Computed values

1. Mo2S2SeTe, sheet, +2.4% biaxial strain in its plane: HSE (remark: doubtful) electron affinity 4.52 eV